gaseous W(C6H6)(CO)2⁺, doublet, cation of: (benzene)dicarbonyltungsten by ωB97X-D3(BJ) → Hirshfeld charge on the W atom 0.34 e, Hirshfeld charge on the benzene ligand 0.47 e, Hirshfeld charge on each carbonyl ligand 0.09 e, Hirshfeld spin population on the W atom 0.77, Hirshfeld spin population on the benzene ligand 0.19, Hirshfeld spin population on each carbonyl ligand 0.02
gaseous WOS, name: oxosulfidotungsten by ωB97X-D3(BJ) (remark: a ground state's spin is unsure) → Hirshfeld charge on the W atom 0.50 e, Hirshfeld charge on the O atom -0.30 e, Hirshfeld charge on the S atom -0.20 e
gaseous WH3⁺, quintet, rearranged, cation of: tungsten trihydride by ωB97X-D3(BJ) (remark: a ground state's spin is unsure) → Hirshfeld charge on the W atom 0.82 e, least positive Hirshfeld charge on one H atom -0.04 e, most positive Hirshfeld charge on one H atom 0.12 e, Hirshfeld spin population on the W atom 3.84, lowest Hirshfeld spin population on one H atom 0.03, highest Hirshfeld spin population on one H atom 0.07
gaseous WCl4(NH2)⁺, singlet, cation of: amidotetrachlorotungsten by ωB97X-D3(BJ) → Hirshfeld charge on the W atom 0.70 e, least positive Hirshfeld charge on one Cl atom 0.03 e, most positive Hirshfeld charge on one Cl atom 0.06 e, Hirshfeld charge on the amido ligand 0.10 e